At the revPBE0 level, NaLiMgZrSe4 (P2/m) (-1.5% axial strain along [100] at fixed cross-section) shows a computed VBM–CBM gap of 2.00 eV.
According to r2SCAN, PtGe4 (P3_121) has a theoretical density of 8.964 g/cm^3, an average distance from each atom to its closest neighbor of 2.567 Å, an a of 6.309 Å, a c of 7.828 Å and an avg. NN distance at the Pt site (8 neighbors) of 2.617 Å.